Within r2SCAN, Ta7Co6 in R-3m (+2% uniaxial strain along [0001]) is found to have a DOS within ~0.4 eV of EF of 1.025 states/eV per atom, an E(ε) − E(0) of 5.765 meV per atom and a tension-positive uniaxial stress of 6.467 GPa.

Ba3 Co2 O9 Sr1 in No. 164 was studied in r2SCAN, where its DOS within ~0.4 eV of EF equals 0.549 states/eV per atom, its electron spin polarization in an energy window around EF equals -94.70 % and its maximum spin magnetic moment on a single atom equals 1.386 μB.

Within LDA, C4 Nb6 Ta1 W1 in No. 156 (under 4 GPa) is found to have a DOS within ~0.4 eV of EF of 0.452 states/eV per atom.

MnZn4Sn in R3m (on the lattice of MnCu4Sn) was studied in r2SCAN, where its DOS within ~0.4 eV of EF equals 0.466 states/eV per atom and its maximum spin magnetic moment on a single atom equals 3.762 μB.

Within r2SCAN, Fe6 Mo1 Ti5 in No. 71 (remark: doubtful) is found to have a DOS within ~0.4 eV of EF of 0.623 states/eV per atom, an electron spin polarization in an energy window around EF of 48.42 % and a maximum spin magnetic moment on a single atom of 1.194 μB.

Rh1 Ti1 V1 in No. 13 (under 5 GPa) was studied in HSE06, where its DOS within ~0.4 eV of EF equals 0.605 states/eV per atom.

Within r2SCAN, Ni4 Pd3 in No. 44 (FM) is found to have a DOS within ~0.4 eV of EF of 1.072 states/eV per atom, an electron spin polarization in an energy window around EF of -72.65 % and a maximum spin magnetic moment on a single atom of 0.926 μB.

Within r2SCAN+SOC, Zn2SbTi3O8 in R-3m is found to have a DOS within ~0.4 eV of EF of 0.360 states/eV per atom.

Within r2SCAN, Co1 Ir2 Ru1 Si2 in No. 156 is found to have a DOS within ~0.4 eV of EF of 0.617 states/eV per atom.

Ag1 F6 Hf1 in No. 139 was studied in LDA, where its DOS within ~0.4 eV of EF equals 0.510 states/eV per atom.

Mo1 Nb2 S8 Ta1 in No. 25 (under 1.5 GPa) was studied in LDA+SOC, where its DOS within ~0.4 eV of EF equals 0.580 states/eV per atom.

Within PBEsol, Cu2 Ge1 Hg1 Se3 Te1 in No. 8 is found to have a DOS within ~0.4 eV of EF of 0.152 states/eV per atom.

Within LDA, CoS in P63/mmc is found to have a DOS within ~0.4 eV of EF of 0.957 states/eV per atom.

Within MS-B86bl, Ag1 Cu2 La8 in No. 12 ((010) biaxial strain, ε = -2.4%) is found to have a DOS within ~0.4 eV of EF of 1.041 states/eV per atom.

Within SOGGA, S5 Se2 Sn4 Te1 in No. 156 (uniaxially strained by -0.75% along [11-20]) is found to have a DOS within ~0.4 eV of EF of 0.162 states/eV per atom.

Ag2 Fe1 O4 Zn1 in No. 10 (120° spiral spin structure) was studied in AM05, where its DOS within ~0.4 eV of EF equals 0.418 states/eV per atom, its maximum spin magnetic moment on a single atom equals 1.707 μB and its total energy with respect to the ferromagnetically initialised state equals 3.631 meV per Fe atom.